Compound	Functional	Remark	Result
Zr0.31Ti0.28Al0.23Lu0.18O1.8 glass	r²SCAN	a learned potential made the glass	static relative permittivity 19.107
Se0.56As0.18Ge0.17Sb0.09 glass	r²SCAN	a learned potential made the glass	static relative permittivity 12.306
Ta0.39Hf0.31Ti0.21Zr0.09O2.2 glass	r²SCAN	a learned potential made the glass	static relative permittivity 20.645
Hf0.4Si0.37Al0.23O1.89 glass	r²SCAN	a learned potential made the glass	static relative permittivity 9.967
amorphous 90.1SiO2·5.5Al2O3·4.4P2O5	r²SCAN	a learned potential made the glass	static relative permittivity 4.056
Ti0.31Hf0.3Ta0.26Nb0.13O2.19 glass	r²SCAN	a learned potential made the glass	static relative permittivity 20.888
Al0.7La0.3Ox glass	r²SCAN	a learned potential made the glass	static relative permittivity 14.174
Hf0.53Al0.39Nb0.08O1.85 glass	r²SCAN	a learned potential made the glass	static relative permittivity 14.938
SiTeOx glass (Si:Te = 76:24)	r²SCAN	a learned potential made the glass	static relative permittivity 5.801
amorphous Si71Al29 oxynitride with 65% N	r²SCAN	a learned potential made the glass	static relative permittivity 7.913
Si0.74Zr0.21B0.05O1.98 glass	r²SCAN	a learned potential made the glass	static relative permittivity 5.887
O-Zr-Si glass (16.7 at.% Zr and 16.7 at.% Si, balance O)	r²SCAN	a learned potential made the glass	static dielectric constant 10.42; high-frequency dielectric constant 3.32
Si0.65P0.17B0.13Y0.05O2 glass	r²SCAN	a learned potential made the glass	static relative permittivity 4.377
Ge0.39Te0.32As0.29 glass	r²SCAN	a learned potential made the glass	static relative permittivity 27.828
InSnZnOx glass (In:Sn:Zn = 67:28:5)	r²SCAN	a learned potential made the glass	static relative permittivity 16.657
B0.65N0.35 glass (density 2.160 g/cm³)	r²SCAN	a learned potential made the glass	static relative permittivity 9.029
Zr0.48Al0.32Hf0.2O1.84 glass	r²SCAN	a learned potential made the glass	static relative permittivity 19.825
amorphous Y72Al15Hf13 oxide	r²SCAN	a learned potential made the glass	static relative permittivity 17.113
amorphous As44S29Se27	r²SCAN	a learned potential made the glass	static relative permittivity 9.636
Al0.37Si0.37Hf0.26O1.81 glass	r²SCAN	a learned potential made the glass	static relative permittivity 8.631
SnGaInOx glass (Sn:Ga:In = 45:38:17)	r²SCAN	a learned potential made the glass	static relative permittivity 13.099
In0.49Mg0.28Sn0.17Al0.06O1.45 glass	r²SCAN	a learned potential made the glass	static relative permittivity 13.079
amorphous Si81Zr19 oxide	r²SCAN	a learned potential made the glass	static relative permittivity 5.522
Se0.53Si0.47 glass	r²SCAN	a learned potential made the glass	static relative permittivity 7.461
amorphous Al56B22Y22 oxide	r²SCAN	a learned potential made the glass	static relative permittivity 9.898
Se0.51Ge0.29Sb0.2 glass	r²SCAN	a learned potential made the glass	static relative permittivity 18.002
Si0.53Zn0.36Zr0.11O1.64 glass	r²SCAN	a learned potential made the glass	static relative permittivity 8.089
Si0.79Al0.15P0.06O1.96 glass	r²SCAN	a learned potential made the glass	static relative permittivity 4.017
amorphous Hf66Al34 oxide	r²SCAN	a learned potential made the glass	static relative permittivity 16.361
Ta0.75Zn0.19Ti0.06O2.19 glass	r²SCAN	a learned potential made the glass	static relative permittivity 17.944
Al0.4Hf0.37Si0.23O1.8 glass	r²SCAN	a learned potential made the glass	static relative permittivity 10.557
aluminum boron oxynitride glass (Al0.62B0.38O0.614N0.59)	r²SCAN	a learned potential made the glass	static relative permittivity 7.923